TaTiBaNaO6 [F-43m], (2 1 0) face by r²SCAN => surface energy σ 1.24 J m-2
Fe4Mn3CrTi3Zr [R3m], (0001) face by r²SCAN => surface energy σ 2.42 J m-2
MnFe6In3GaTiO18 [Pnn2], (001) surface by r2SCAN+U => surface energy σ 1.27 J m-2
Zr3O [P6/mmm], (11-21) face by GGA-PBEsol (remark: perhaps lowered by a distortion) => surface energy σ 1.88 J m-2
Cu3AsTe4 [P-43m], (1 1 1) face by r2SCAN+rVV10 => surface energy σ 0.44 J m-2
CuAg3TeS [P21], (1 0 -1) face by r2SCAN+rVV10 (remark: perhaps lowered by a distortion) => surface energy σ 0.41 J m-2
Zn2Pt2Mn4C [P4/mmm], (1 1 1) face by r²SCAN (remark: perhaps lowered by a distortion) => surface energy σ 1.72 J m-2
CuLaO3 [R-3c], (12-32) face by r2SCAN+U => surface energy σ 1.36 J m-2
NiCoMg [Imma], (0 0 1) face by r²SCAN => surface energy σ 1.89 J m-2
MnNiAs [F-43m], (110) surface by r²SCAN => surface energy σ 1.41 J m-2
hexagonal InFeO3, (10-10) face by r2SCAN+U+rVV10 => surface energy σ 1.37 J m-2
Cu7Ge8Sb5S24 [P1], (1 1 1) face by r2SCAN+rVV10 (remark: may be polar) => surface energy σ 0.45 J m-2